First-principles data

Se2Te (space group C2, monoclinic) by PET-MAD-S 1.6+D3(BJ) (machine-learned potential) (remark: doubtful: it relaxed to a cell whose proportions differ from the given one's by over 8%) => incompressibility 18 GPa
Sc6In2N (space group Fm-3m, cubic), under biaxial strain of -1.5% in the (111) plane by r²SCAN => a-axis lattice constant 8.945 Å, density 4.765 g/cm^3, mean nearest-neighbour (NN) spacing 2.402 Å, shortest Sc nearest-neighbour distance 2.191 Å, d_max from Sc to its first coordination shell 2.191 Å, lattice strain perpendicular to the (111) planes 0.673 %
TaWHf2C4 (space group C2/m, monoclinic) by HSE06 => theoretical band gap 0.0 eV
TiFe2In (space group P4/mmm, tetragonal), 90° spiral magnetic order by r²SCAN => net magnetization 0.0 μB/atom